First-principles data

[WC] tetragonal LaPt5As (P4/mmm) (remark: doubtful: it includes the strain energy of another functional's geometry): formation energy = -0.56 eV per atom
[PBEsol] rhombohedral LuY2Fe9 (R-3m): net magnetic moment = 1.21 μB per atom